First-principles data

gas-phase reaction AlMe2(OEt) → AlHMe2 + MeCHO / transition-state theory on CCSD(T)//PBE0-D3(BJ) (remark: not checked against measurements; the saddle lies below the separated products) / log10 of the high-pressure rate constant in s⁻¹ (200 °C) -5.4 / log10 of the high-pressure rate constant in s⁻¹ (300 °C) -2.1 / log10 of the high-pressure rate constant in s⁻¹ (400 °C) 0.2
gas-phase dissociative electron attachment e⁻ + SnH3(tBu) → SnH2(tBu) + H⁻ / r2SCAN-D4//ωB97X-D3(BJ) (remark: not checked against measurements) / thermochemical threshold energy at 0 K 2.39 eV
substitutional Ru at the Mo site 4.6 Å below the Si-terminated (10-11) surface of hexagonal MoSi₂ / r2SCAN+rVV10 on rescaled rev-vdW-DF2 geometries (remark: the same calculation in rev-vdW-DF2 missed its lab check on pure metals) / substitution energy (Ru taken from solid Ru, Mo returned to solid Mo) 0.14 eV
bare rutile TiO2(110), surface Ti atom (bonded to 5 O, and to N of the adsorbate; 0.9 Å below the adsorbate-free surface's top heavy atom) beside the adsorbed product of the step SiMe3(NMe2) → SiMe3* + NMe2*, coverage 0.87 per nm² / HSE06 ΔSCF on r2SCAN+rVV10 geometries (remark: its lab check passed, but had no case like this; its calibration, in a metal, may not carry over; the product may have lower forms; less sure for a transition metal in a compound) / core-level Ti 2p3/2 binding energy (from the vacuum level of the adsorbate-free surface, calibrated to one measured line) 463.27 eV
Sn replacing one Rh atom at a depth of 0.5 Å in Si-terminated RhSi(011) (MnP structure), indexed with b < a < c, Sn off-site after relaxation / r2SCAN+rVV10 on rescaled rev-vdW-DF2 geometries (remark: the same calculation in rev-vdW-DF2 missed its lab check on pure metals; reference state: a whole plane shifted sideways, so it may depend on the slab's size) / segregation energy (from the like site 3.3 Å deep, negative if this site is favored) -1.61 eV
the gas-phase ion-pair formation e⁻ + FeMe2 → FeMe⁺ + CH3⁻ + e⁻ / B2GP-PLYP-D3(BJ)//ωB97X-D3(BJ) (remark: not checked against measurements) / thermochemical threshold energy at 0 K 9.67 eV
dinickel silicide (space group No. 62), off-center substitutional B at the Ni site, Ni 4c site with nearest-neighbor Si at 2.32 Å / r2SCAN + defect scattering theory (remark: not checked against measurements) / residual resistivity in the dilute limit (averaged over directions) 21.3 μΩ cm per at.% / residual resistivity in the dilute limit (along a) 22.6 μΩ cm per at.% / residual resistivity in the dilute limit (along b) 16.7 μΩ cm per at.% / residual resistivity in the dilute limit (along c) 24.4 μΩ cm per at.%
single In atom on free-standing ML 1H-WSe₂ with a pair of nearest-neighbour vacant Se columns, at the saddle point for penetration through the sheet / r2SCAN+rVV10 (remark: the highest hop lies on one face, not in the crossing) / distance from the sheet's mid-plane 3.86 Å / Bader charge of In 0.70 e / Hirshfeld moment of In 0.01 μB / net spin moment 1 μB / shortest In-Se distance 2.86 Å / deformation energy of the sheet 0.27 eV
the Σ85 (13 1 0)[001] symmetric tilt grain boundary in bcc W / RPBE (remark: the same calculation in r2SCAN missed its lab check) / grain boundary energy 1.498 J/m²
hydroxylated (101) surface of α-cristobalite SiO₂, 4.9 OH nm⁻², all single silanols, reaction O-MoCl4* + GeH4 → O-MoHCl3* + GeH3Cl (ligand swap with a co-reactant; following O-H* + MoCl5 → O-MoCl4* + HCl; the grafted Mo is bonded to one O of the surface), cell cross-section 1.63 nm² parallel to the surface / HSE06-D3(BJ)//r2SCAN+rVV10 with a ωB97M-V cluster correction (remark: not checked against measurements) / adsorption energy before reaction (negative if bound) -0.18 eV / reaction energy (from the separated reactants to the separated products) 0.12 eV / reaction energy (from the separated reactants to the adsorbed products, before desorption) -0.47 eV / desorption energy of the gaseous product 0.59 eV
GaCl₃ on the unhydroxylated clean wz-ZnO(10-10) surface, coverage 0.75 × 10¹⁴ cm⁻², molecular state / r2SCAN+rVV10 (remark: not checked against measurements; counts from the monomer, though the vapour can be largely dimers) / adsorption energy (negative if bound) -3.11 eV
wurtzite AlN alloyed with Zn and Mo at 12.5% and 4.17% of the cation sites, respectively, fully relaxed Al₄₀Zn₆Mo₂N₄₈ supercell, one special quasi-random structure / DFT (PBEsol) (remark: the gap is narrow, which makes responses unsure) / longitudinal sound speed along c at open circuit 9.28 km/s
reaction Ni(CH2CHCH2)(Cp)* → Ni(cyclo[CCHCHCHCH])(CH2CHCH2)* + H* on Ni(111) / optB88-vdW//rev-vdW-DF2 (remark: this method puts whole depositions too far uphill) / reaction energy (each species adsorbed separately) -1.71 eV
Co(0001) (FM state) with Ti on one Co site 1.9 Å deep / rev-vdW-DF2 / height of Ti above the clean surface's top atoms -1.90 Å / displacement of Ti from the lattice site 0.04 Å / distance from Ti to the nearest Co 2.46 Å / Bader charge of Ti 1.19 e / change in the slab's magnetic moment -4.6 μB / largest displacement of a host atom 0.09 Å
gas-phase dissociative electron attachment e⁻ + SiHMe3 → SiHMe2 + CH3⁻ / B2GP-PLYP-D3(BJ)//ωB97X-D3(BJ) (remark: not checked against measurements) / thermochemical threshold energy at 0 K 3.84 eV
bond scission in SiClI₃* yielding SiClI₂* + I* on Si-terminated TiSi(210) (axes chosen so that b < c < a) / RPBE//rev-vdW-DF2 (remark: not checked against measurements; an adsorbate has partly split) / reaction energy (each species adsorbed separately) -0.67 eV